DFT results

formula, space group, method, "normalized volume derivative of the magnetic moment, (V/M)(dM/dV)", bulk modulus B [GPa]
V2Fe2Co2GeSi, P-4m2, r²SCAN, 2.10, 229